Computed values

trigonal zirconium manganese arsenide ZrMnAs2(0001) (space group #164) | r2SCAN | surface energy γ: 0.5 J m-2